Formula, Symmetry, Method, Result
full-Heusler Fe₂NbAl, -, "PBEsol, at 300 K with vibrations", atomic volume at room temperature with phonon contributions (PBEsol) 12.61 Å³/atom
LiZnSb, F-43m, r2SCAN+rVV10, enthalpy of formation -0.42 eV atom⁻¹
Ba2AlNbO6, Fm-3m, DFT-r2SCAN, enthalpy of formation -3.24 eV atom⁻¹
Cs₂LiScI₆, Fm-3m, DFT-HSE06, calculated minimum direct band gap 3.23 eV
Nb₄NiGe, P4/mcc, DFT-r2SCAN, spin polarization of the current (negative for minority spin) 0.0 %; lowest Drude plasma frequency in any crystal direction 2.07 eV; ωp (maximum over directions) 3.21 eV; ρλ 17.4 10⁻¹⁶ Ω m²; (ρλ)_min (best transport axis) 11.1 10⁻¹⁶ Ω m²; ρ0λ along the worst transport axis 24.4 10⁻¹⁶ Ω m²
elpasolite Cs2NaLuCl6, Fm-3m, "PBEsol, harmonic", "lowest zone-centre optic phonon wavenumber calculated with PBEsol (negative when imaginary) 13 cm^-1; PBEsol wavenumber of the highest mode at q = 0 with no LO-TO correction 288 cm^-1; lowest cell-doubling zone-boundary phonon frequency from PBEsol (imaginary frequencies given as negative) 19 cm^-1; largest imaginary phonon frequency from PBEsol (shown as negative, 0 if none) 0 cm^-1; maximum phonon frequency (PBEsol) 293 cm^-1; ⟨ωph⟩ from PBEsol 115 cm^-1"
Hg3ZnTe4, P-43m, DFT-HSE06, calculated minimum direct band gap 0.49 eV
antiperovskite Sc₃InN, Pm-3m, "phonons alone in PBEsol, at 300 K", electron mean free path at room temperature 10.8 nm